Relaxed structures from a DFT study of these cases:
- HfCl4 adsorbed on a full inhibitor layer of octylphosphonic acid (bound by OctPO3H2 → PC8H18O3* + ½ H2; 5.4 per nm²) on bare Cu(111)
- the reaction [C8H18O3P]* + HfCl4 → Cl* + [C8H18O3P]HfCl3* at a full inhibitor layer of octylphosphonic acid (bound by OctPO3H2 → PC8H18O3* + ½ H2; 5.4 per nm²) on bare Cu(111)
- the reaction HfCl4 → HfCl3* + Cl* at a full inhibitor layer of octylphosphonic acid (bound by OctPO3H2 → PC8H18O3* + ½ H2; 5.4 per nm²) on bare Cu(111)
- HfCl4 adsorbed on a full inhibitor layer of octylphosphonic acid (bound by OctPO3H2 → PC8H18O3* + ½ H2; 5.4 per nm²), less one molecule per cell, on bare Cu(111)
- the reaction [C8H17O3P]H* + HfCl4 → [C8H17O3P]HfCl3* + HCl at a full inhibitor layer of octylphosphonic acid (bound by OctPO3H2 → PC8H18O3* + ½ H2; 5.4 per nm²), less one molecule per cell, on bare Cu(111)
- the reaction HfCl4 → HfCl3* + Cl* at a full inhibitor layer of octylphosphonic acid (bound by OctPO3H2 → PC8H18O3* + ½ H2; 5.4 per nm²), less one molecule per cell, on bare Cu(111)

They can include metastable forms and reference structures, such as a clean host or a free molecule. Learned potentials proposed many of the starting structures, and made any amorphous part.

A slab (C64Cl4Cu108H144HfO24P8), relaxed in r2SCAN+rVV10 with the first 54 atoms held:
353
Lattice="13.0813 0 0 -6.5407 11.3288 0 0 0 37.5" pbc="T T F"
Cu 2.907 0 6
Cu 7.267 0 6
Cu 11.628 0 6
Cu 0.727 1.259 6
Cu 5.087 1.259 6
Cu 9.448 1.259 6
Cu -1.454 2.518 6
Cu 2.907 2.518 6
Cu 7.267 2.518 6
Cu 0.727 3.776 6
Cu 5.087 3.776 6
Cu 9.448 3.776 6
Cu -1.454 5.035 6
Cu 2.907 5.035 6
Cu 7.267 5.035 6
Cu -3.634 6.294 6
Cu 0.727 6.294 6
Cu 5.087 6.294 6
Cu -1.454 7.553 6
Cu 2.907 7.553 6
Cu 7.267 7.553 6
Cu -3.634 8.811 6
Cu 0.727 8.811 6
Cu 5.087 8.811 6
Cu -5.814 10.07 6
Cu -1.453 10.07 6
Cu 2.907 10.07 6
Cu 1.454 0 8.056
Cu 5.814 0 8.056
Cu 10.174 0 8.056
Cu -0.727 1.259 8.056
Cu 3.634 1.259 8.056
Cu 7.994 1.259 8.056
Cu 1.454 2.518 8.056
Cu 5.814 2.518 8.056
Cu 10.174 2.518 8.056
Cu -0.727 3.776 8.056
Cu 3.634 3.776 8.056
Cu 7.994 3.776 8.056
Cu -2.907 5.035 8.056
Cu 1.454 5.035 8.056
Cu 5.814 5.035 8.056
Cu -0.727 6.294 8.056
Cu 3.634 6.294 8.056
Cu 7.994 6.294 8.056
Cu -2.907 7.553 8.056
Cu 1.454 7.553 8.056
Cu 5.814 7.553 8.056
Cu -5.087 8.811 8.056
Cu -0.727 8.811 8.056
Cu 3.634 8.811 8.056
Cu -2.907 10.07 8.056
Cu 1.454 10.07 8.056
Cu 5.814 10.07 8.056
Cu 2.177 1.255 10.097
Cu 6.525 1.258 10.15
Cu -0.033 2.517 10.1
Cu 4.346 2.509 10.068
Cu 6.561 3.756 10.097
Cu 10.905 3.763 10.147
Cu 0 5.006 10.134
Cu 4.349 5.036 10.086
Cu 8.718 5.012 10.06
Cu -2.178 6.26 10.094
Cu 2.181 6.261 10.082
Cu 6.555 6.286 10.122
Cu -0.015 7.54 10.074
Cu 4.366 7.529 10.089
Cu 8.71 7.543 10.093
Cu -2.194 8.795 10.054
Cu 2.162 8.799 10.095
Cu 6.53 8.787 10.139
Cu -0.008 10.048 10.098
Cu -4.396 10.069 10.135
Cu 4.349 10.065 10.096
Cu -2.217 11.327 10.108
Cu 2.153 11.318 10.126
Cu 6.516 11.312 10.089
Cu 10.874 1.237 10.171
Cu 8.711 2.479 10.165
Cu 2.171 3.759 10.151
Cu 0.708 1.265 12.028
Cu 5.1 3.776 12.012
Cu 9.455 6.267 12.05
Cu -1.509 10.061 12.049
Cu 5.042 1.246 12.124
Cu 2.92 2.516 12.145
Cu 9.467 3.755 12.102
Cu 7.283 5.027 12.105
Cu 0.755 6.279 12.056
Cu 5.13 6.285 12.128
Cu 2.912 7.524 12.056
Cu -1.495 7.554 12.067
Cu -3.631 8.827 12.078
Cu 0.684 8.796 12.14
Cu 5.025 8.758 12.109
Cu 2.886 10.035 12.101
Cu 0.629 11.28 12.14
Cu 11.58 2.491 12.197
Cu 0.721 3.745 12.198
Cu 2.926 5.023 12.175
Cu -1.419 5.072 12.219
Cu 7.316 7.564 12.204
Cu 7.204 10.055 12.176
Cu -3.733 11.309 12.204
Cu 5.08 11.317 12.163
Cu 9.374 1.189 12.251
Cu 7.224 2.513 12.261
O 8.786 4.799 13.735
O 4.227 1.946 13.846
O 0.846 7.528 13.773
O -2.859 8.726 13.932
O 6.036 10.496 13.905
O 0.779 3.338 14.135
O 5.407 6.114 14.061
O 4.007 9.042 14.141
O 0.226 11.063 14.115
O 9.168 0.528 14.169
O 11.513 2.375 14.202
O 3.09 5.068 14.177
O 7.935 7.653 14.193
O 2.372 0.297 14.264
O 7.122 3.025 14.335
O -1.113 6.002 14.254
H -1.074 11.17 14.831
P 3.584 1.003 14.88
H 10.175 2.723 14.887
H 5.705 3.616 14.938
P 8.26 3.901 14.877
H 1.816 5.379 14.941
P 4.389 5.394 14.926
H -2.392 6.4 14.948
P 0.092 6.744 14.861
P -3.835 8.048 14.891
H 6.737 8.075 14.947
H 2.69 9.371 14.878
P 5.203 9.658 14.891
H 0.997 0.845 14.954
P -0.27 2.64 14.982
P 1.509 11.196 14.955
O 1.948 9.766 15.435
O -1.915 11.287 15.395
O 0.328 1.301 15.543
O 9.433 3.072 15.483
O 5.027 4.084 15.505
O 1.091 5.764 15.542
O -3.148 6.785 15.507
O 6.057 8.537 15.55
H -1.15 8.489 15.899
H 10.59 0.057 16.049
H 7.003 5.585 15.97
H -4.873 9.844 16.017
H 2.443 2.697 16.057
H 3.309 7.123 16.084
H 6.969 1.524 16.204
H -1.345 4.347 16.172
C -0.378 7.791 16.235
C 7.765 4.875 16.296
C -4.177 9.062 16.331
C 4.754 10.608 16.347
C 3.166 1.931 16.352
C 3.992 6.328 16.399
H 0.515 8.386 16.441
C 7.637 0.708 16.489
C -0.692 3.527 16.482
H 8.654 5.458 16.536
H 4.083 2.466 16.607
H -3.235 9.565 16.574
H 5.677 11.127 16.615
H 4.914 6.824 16.713
H 8.553 1.18 16.856
H 0.226 3.989 16.855
H 10.895 2.112 17.172
H 2.55 4.919 17.197
H 7.503 7.688 17.244
H -0.402 10.631 17.185
H 1.803 0.539 17.299
H 6.457 3.46 17.287
H -1.667 6.383 17.257
H 3.352 9.235 17.275
C 7.321 4.083 17.524
C 3.393 5.519 17.547
C -0.804 7.012 17.483
C -4.713 8.288 17.536
C 4.257 9.788 17.539
C 2.682 1.132 17.557
C -1.361 2.7 17.58
C 0.456 11.178 17.583
H 8.126 3.409 17.838
H 0.006 6.341 17.784
H 5.015 9.045 17.809
H 3.463 0.43 17.87
H 4.141 4.814 17.926
H -3.95 7.585 17.885
H 1.174 10.43 17.934
H -0.639 1.986 17.993
H 10.466 4.307 18.248
H 1.609 2.812 18.349
H 6.23 5.754 18.327
H 2.207 7.157 18.265
H -1.898 8.668 18.319
H 7.222 9.933 18.309
H 5.807 1.453 18.373
H 9.794 0.128 18.455
C -1.159 7.926 18.647
C 6.538 0.724 18.746
C 2.33 2.066 18.709
C -1.89 3.607 18.684
C 6.958 5.01 18.677
C 2.928 6.434 18.669
C -5.119 9.211 18.677
C 3.965 10.674 18.744
H 3.22 2.635 19.01
H 7.843 5.582 18.983
H 3.778 7.029 19.027
H -0.273 8.499 18.95
H -4.252 9.805 18.995
H 4.88 11.202 19.044
H 7.387 1.317 19.111
H -1.068 4.227 19.067
H 9.692 2.277 19.468
H 5.508 3.688 19.549
H 1.42 5.135 19.485
H -2.592 6.583 19.524
H 0.887 0.742 19.584
H 6.494 7.911 19.561
H 2.508 9.354 19.616
H -1.485 10.716 19.555
C 10.543 2.861 19.84
C 2.3 5.69 19.836
C -1.711 7.157 19.84
C 1.739 1.351 19.913
C 6.379 4.272 19.874
C 7.387 8.467 19.875
C 3.401 9.907 19.933
C -0.618 11.287 19.909
H 11.254 2.129 20.246
H 7.108 3.538 20.24
H 3.003 4.932 20.206
H -0.973 6.412 20.166
H 8.107 7.71 20.213
H 2.472 0.645 20.324
H 4.124 9.146 20.257
H 0.101 10.545 20.282
H 0.575 3.03 20.571
H 9.362 4.512 20.56
H 5.259 5.941 20.637
H 1.2 7.37 20.61
H 4.783 1.614 20.673
H -2.806 8.803 20.684
H 6.316 10.138 20.699
H 8.88 0.248 20.771
C 1.274 2.303 21.005
C 10.08 3.784 20.959
C 5.968 5.192 21.015
C 1.902 6.61 20.98
C -2.083 8.046 21.017
C 7.032 9.38 21.04
C 5.496 0.87 21.053
C 3.043 10.805 21.109
H -2.146 4.374 21.312
H 2.787 7.164 21.32
H -1.197 8.606 21.343
H 10.48 0.018 21.441
H 6.365 1.443 21.402
H 2.126 2.891 21.372
H 6.843 5.757 21.361
H -5.154 9.935 21.351
H -0.227 0.982 21.786
H 8.56 2.51 21.801
H 4.463 3.893 21.836
H 0.382 5.343 21.829
H -3.565 6.745 21.88
H 5.548 8.102 21.937
H -2.542 10.896 21.89
H 1.54 9.518 21.954
C 9.456 3.049 22.137
C 4.872 0.137 22.233
C 0.599 1.596 22.169
C 5.341 4.452 22.188
C 1.28 5.881 22.162
C -2.663 7.283 22.199
C 6.45 8.648 22.242
C 2.434 10.059 22.289
H 10.149 2.276 22.49
H 1.975 5.109 22.517
H -1.952 6.509 22.516
H 1.303 0.894 22.634
H 6.044 3.697 22.56
H 7.16 7.883 22.583
H 3.135 9.289 22.637
H -0.959 10.722 22.618
H -0.62 3.267 22.743
H 8.398 4.738 22.938
H 4.242 6.133 22.949
H 3.757 1.819 22.964
H 0.233 7.58 22.951
H 5.41 10.342 23.045
H 7.925 0.424 23.084
H -3.698 8.956 23.056
C 0.059 2.552 23.222
C 9.09 3.966 23.296
C 4.928 5.367 23.333
C 0.92 6.806 23.315
C 4.453 1.071 23.36
C -2.997 8.178 23.384
C 6.111 9.577 23.4
C 2.065 10.974 23.448
H 0.882 3.147 23.635
H 9.989 4.502 23.625
H 1.821 7.337 23.642
H 5.33 1.632 23.703
H 5.809 5.91 23.695
H -2.091 8.709 23.699
H 7.015 10.118 23.703
H 9.505 0.171 23.791
H 11.589 1.225 23.971
H 7.564 2.703 24.183
H 3.383 4.082 24.156
H -0.604 5.537 24.199
H -3.623 11.139 24.235
C -0.668 1.837 24.347
H 8.578 6.903 24.289
H 4.605 8.322 24.333
H 0.511 9.73 24.315
C 3.815 0.355 24.542
C 8.473 3.234 24.479
C 4.271 4.626 24.49
C 0.297 6.081 24.498
C -3.585 7.426 24.569
C 5.517 8.861 24.605
C 1.426 10.245 24.622
H 0.002 1.175 24.9
H 9.165 2.493 24.888
H 4.955 3.895 24.928
H 0.993 5.353 24.922
H -2.884 6.677 24.945
H -1.114 2.561 25.041
H 6.22 8.131 25.013
H 2.103 9.491 25.032
H -2.037 10.956 24.981
H 3.527 1.058 25.326
H 8.211 3.924 25.284
H 3.962 5.311 25.282
H 0.014 6.775 25.294
H -3.825 8.102 25.393
H 5.264 9.564 25.402
H 1.167 10.935 25.427
Cl 1.567 3.029 26.826
Cl -1.972 4.491 26.941
Cl 11.635 0.775 27.648
Hf -0.534 2.891 27.776
Cl -0.27 3.354 30.009

A slab (C64Cl4Cu108H144HfO24P8), relaxed in r2SCAN+rVV10 with the first 54 atoms held:
353
Lattice="13.0813 0 0 -6.5407 11.3288 0 0 0 37.5" pbc="T T F"
Cu 2.907 0 6
Cu 7.267 0 6
Cu 11.628 0 6
Cu 0.727 1.259 6
Cu 5.087 1.259 6
Cu 9.448 1.259 6
Cu -1.454 2.518 6
Cu 2.907 2.518 6
Cu 7.267 2.518 6
Cu 0.727 3.776 6
Cu 5.087 3.776 6
Cu 9.448 3.776 6
Cu -1.454 5.035 6
Cu 2.907 5.035 6
Cu 7.267 5.035 6
Cu -3.634 6.294 6
Cu 0.727 6.294 6
Cu 5.087 6.294 6
Cu -1.454 7.553 6
Cu 2.907 7.553 6
Cu 7.267 7.553 6
Cu -3.634 8.811 6
Cu 0.727 8.811 6
Cu 5.087 8.811 6
Cu -5.814 10.07 6
Cu -1.453 10.07 6
Cu 2.907 10.07 6
Cu 1.454 0 8.056
Cu 5.814 0 8.056
Cu 10.174 0 8.056
Cu -0.727 1.259 8.056
Cu 3.634 1.259 8.056
Cu 7.994 1.259 8.056
Cu 1.454 2.518 8.056
Cu 5.814 2.518 8.056
Cu 10.174 2.518 8.056
Cu -0.727 3.776 8.056
Cu 3.634 3.776 8.056
Cu 7.994 3.776 8.056
Cu -2.907 5.035 8.056
Cu 1.454 5.035 8.056
Cu 5.814 5.035 8.056
Cu -0.727 6.294 8.056
Cu 3.634 6.294 8.056
Cu 7.994 6.294 8.056
Cu -2.907 7.553 8.056
Cu 1.454 7.553 8.056
Cu 5.814 7.553 8.056
Cu -5.087 8.811 8.056
Cu -0.727 8.811 8.056
Cu 3.634 8.811 8.056
Cu -2.907 10.07 8.056
Cu 1.454 10.07 8.056
Cu 5.814 10.07 8.056
Cu 2.181 1.249 10.098
Cu -0.036 2.512 10.108
Cu 4.349 2.503 10.068
Cu 10.881 3.739 10.099
Cu 6.554 3.755 10.098
Cu -0.001 4.991 10.074
Cu 4.345 5.034 10.091
Cu 8.715 5.017 10.057
Cu -2.187 6.279 10.088
Cu 2.184 6.265 10.076
Cu 6.549 6.293 10.116
Cu -0.011 7.548 10.083
Cu 4.361 7.534 10.084
Cu 8.71 7.543 10.102
Cu -2.178 8.777 10.081
Cu 2.173 8.811 10.107
Cu 6.531 8.792 10.142
Cu 0 10.047 10.113
Cu -4.391 10.069 10.133
Cu 4.348 10.067 10.101
Cu -2.21 11.314 10.121
Cu 6.521 11.313 10.085
Cu 10.867 1.235 10.171
Cu 6.527 1.252 10.153
Cu 8.699 2.473 10.161
Cu 2.172 3.759 10.151
Cu 2.161 11.305 10.164
Cu 0.721 1.277 12.038
Cu 5.088 3.783 12.023
Cu 0.728 6.238 12.009
Cu 11.636 0.023 12.144
Cu 5.048 1.243 12.129
Cu 2.919 2.528 12.137
Cu 9.453 3.76 12.085
Cu -1.439 5.003 12.058
Cu 7.272 5.043 12.086
Cu -3.617 6.273 12.074
Cu 5.121 6.286 12.113
Cu 2.881 7.501 12.057
Cu -3.608 8.814 12.066
Cu 5.034 8.751 12.1
Cu -1.48 10.035 12.072
Cu 11.573 2.501 12.2
Cu 0.716 3.753 12.194
Cu 2.907 5.033 12.196
Cu -1.444 7.492 12.154
Cu 7.315 7.578 12.211
Cu 0.723 8.764 12.154
Cu 2.918 10.042 12.174
Cu 7.208 10.07 12.176
Cu -3.719 11.316 12.211
Cu 0.64 11.283 12.163
Cu 9.371 1.211 12.27
Cu 7.221 2.54 12.262
O 8.792 4.946 13.697
O 4.24 2.044 13.832
O -3.045 9.03 13.944
O 3.99 9.279 13.923
O 6.074 10.669 13.891
O 5.331 6.269 14.051
O -1.009 6.701 14.113
O 1.055 8.163 14.081
O 0.197 11.257 14.142
O 9.098 0.821 14.226
O 11.471 2.548 14.211
O 0.709 3.59 14.153
O 3.003 5.241 14.201
O 7.847 7.757 14.215
O 2.319 0.473 14.255
O 7.094 3.224 14.331
P 5.133 9.836 14.792
H -1.122 11.297 14.849
P 3.554 1.136 14.872
H 10.114 2.901 14.918
H 5.667 3.799 14.927
P 8.233 4.102 14.865
P 4.319 5.553 14.925
H 1.72 5.667 14.94
H -2.337 6.806 14.899
P 0.169 7.247 14.937
H 6.598 8.193 14.905
P -3.947 8.253 14.891
H 1.75 9.323 14.924
P 7.993 0.142 15.01
H 0.947 1.06 14.968
P -0.322 2.858 14.989
O 4.566 0.063 15.396
O 9.399 3.294 15.513
O 4.962 4.236 15.484
O 1.018 6.092 15.54
O -3.145 7.027 15.461
O 5.903 8.666 15.475
O 0.304 1.537 15.567
O 1.906 10.074 15.565
H 6.95 5.802 15.909
H 10.526 0.234 15.975
H 2.452 2.864 16.037
H -5.035 10.006 16.016
H -1.418 4.576 16.146
H 3.297 7.313 16.085
H -1.163 8.835 16.067
H 6.876 1.802 16.22
C 3.155 2.082 16.338
C 7.72 5.111 16.256
C -4.326 9.239 16.338
C 4.694 10.783 16.256
C 3.948 6.491 16.401
C -0.392 8.128 16.393
C 7.557 1.005 16.526
C -0.755 3.768 16.471
H 8.602 5.708 16.489
H 5.627 11.301 16.496
H 4.082 2.595 16.6
H -3.394 9.76 16.581
H 4.881 6.957 16.725
H 0.462 8.731 16.711
H 0.157 4.247 16.834
H 8.459 1.503 16.892
H 10.855 2.337 17.177
H 2.464 5.112 17.179
H 3.342 9.394 17.225
H -0.468 10.918 17.226
H 1.769 0.699 17.272
H 6.42 3.7 17.26
H -1.725 6.659 17.272
H 7.344 7.893 17.268
C 2.643 1.296 17.541
C 7.277 4.333 17.496
C 3.318 5.692 17.538
C -4.852 8.47 17.547
C 4.234 9.972 17.469
C 6.922 0.15 17.625
C -1.413 2.946 17.579
C -0.872 7.273 17.566
H 5.014 9.253 17.741
H 8.085 3.669 17.82
H 3.418 0.597 17.878
H 4.046 4.97 17.921
H -0.074 6.587 17.867
H -4.097 7.749 17.879
H -0.68 2.249 18
H 1.107 10.741 17.984
H 10.392 4.545 18.232
H 1.553 2.983 18.292
H 6.162 5.994 18.291
H 2.146 7.342 18.258
H 7.143 10.144 18.342
H 9.756 0.315 18.366
H 5.708 1.738 18.409
H -2.013 8.885 18.415
C 6.896 5.26 18.644
C 2.266 2.241 18.675
C -1.96 3.852 18.675
C 2.864 6.614 18.661
C -1.265 8.152 18.745
C -5.21 9.403 18.697
C 3.932 10.869 18.665
C 6.445 1.016 18.784
H 11.383 0.079 18.964
H 3.149 2.814 18.989
H 7.773 5.841 18.956
H 3.721 7.205 19.012
H -4.322 9.975 18.996
H -1.148 4.48 19.065
H -0.394 8.738 19.066
H 7.284 1.617 19.16
H 9.628 2.505 19.444
H 0.799 0.934 19.537
H 5.451 3.928 19.515
H 1.357 5.32 19.488
H 2.479 9.548 19.542
H -2.696 6.795 19.606
H 6.402 8.121 19.6
H -1.562 10.977 19.572
C 10.471 3.097 19.824
C 6.32 4.515 19.84
C 2.239 5.877 19.833
C 5.83 0.236 19.939
C 1.651 1.538 19.874
C -1.818 7.37 19.927
C 7.3 8.674 19.904
C 3.369 10.108 19.859
H 11.185 2.37 20.233
H 7.052 3.784 20.205
H 2.944 5.12 20.203
H 8.017 7.915 20.245
H 4.093 9.351 20.189
H 2.373 0.829 20.299
H -1.077 6.628 20.253
H 0.017 10.836 20.321
H 0.481 3.222 20.512
H 9.268 4.734 20.543
H 5.188 6.173 20.612
H 1.135 7.552 20.614
H 8.836 0.448 20.683
H 4.651 1.872 20.68
H 6.245 10.361 20.717
H -2.92 9.013 20.766
C 9.989 4.01 20.944
C 1.181 2.5 20.954
C 5.907 5.43 20.983
C 1.847 6.8 20.978
C 3.002 11.01 21.029
C 5.369 1.141 21.074
C -2.193 8.261 21.101
C 6.952 9.597 21.064
H 2.031 3.094 21.315
H -2.246 4.607 21.308
H 6.779 6.004 21.323
H 2.732 7.362 21.304
H 10.435 0.23 21.36
H 6.222 1.73 21.435
H -1.308 8.827 21.422
H -5.231 10.144 21.38
H -0.333 1.205 21.76
H 8.481 2.708 21.762
H 4.418 4.125 21.827
H 0.351 5.519 21.848
H 5.461 8.314 21.934
H 1.502 9.722 21.882
H -2.657 11.14 21.893
H -3.663 6.951 21.97
C 0.507 1.808 22.129
C 9.363 3.262 22.111
C 4.735 0.406 22.247
C 5.298 4.689 22.165
C 1.247 6.067 22.169
C 2.394 10.27 22.213
C -2.768 7.502 22.288
C 6.353 8.866 22.258
H 10.066 2.5 22.471
H 6.01 3.938 22.529
H 1.955 5.302 22.515
H 1.206 1.097 22.588
H -2.049 6.739 22.615
H 7.061 8.106 22.613
H 3.098 9.506 22.569
H -0.684 3.495 22.712
H -1.088 11.015 22.662
H 3.57 2.078 22.914
H 8.264 4.928 22.908
H 4.195 6.36 22.938
H 7.864 0.628 22.994
H 0.187 7.749 22.978
H 5.287 10.555 23.041
H -3.824 9.172 23.124
C 0 2.779 23.184
C 4.268 1.352 23.346
C 8.969 4.169 23.269
C 4.902 5.608 23.311
C 0.893 6.987 23.329
C 5.977 9.787 23.411
C 2.019 11.194 23.364
C -3.118 8.404 23.463
H 0.838 3.372 23.568
H 9.854 4.72 23.607
H 5.784 6.167 23.643
H 1.791 7.532 23.641
H 9.452 0.411 23.693
H 5.123 1.937 23.702
H -2.219 8.945 23.781
H 6.869 10.325 23.755
H 11.531 1.484 23.987
H 7.46 2.87 24.138
H 2.731 0.078 24.199
H 3.399 4.312 24.195
H -0.6 5.7 24.242
C -0.713 2.093 24.338
H 4.46 8.487 24.257
H 0.498 9.93 24.261
C 8.357 3.418 24.444
H 8.464 7.114 24.357
C 3.606 0.649 24.522
C 4.289 4.874 24.496
C 0.302 6.252 24.525
C -3.71 7.653 24.647
C 5.34 9.051 24.581
C 1.401 10.473 24.554
H -0.024 1.416 24.86
H 9.06 2.688 24.853
H 4.996 4.159 24.924
H 1.013 5.529 24.932
H -3.004 6.916 25.037
H 6.04 8.339 25.027
H 2.098 9.746 24.98
H -2.249 11.277 25.005
H -1.104 2.818 25.053
H 8.073 4.098 25.25
H 3.273 1.364 25.278
H 3.994 5.567 25.287
H 0.033 6.943 25.327
H 1.127 11.175 25.345
H 5.021 9.741 25.364
H -3.971 8.331 25.462
Cl -5.494 10.839 26.891
Cl 10.546 0.782 27.024
Cl 0.398 3.168 27.674
Hf -0.401 1.013 27.869
Cl 12.584 0.514 30.109
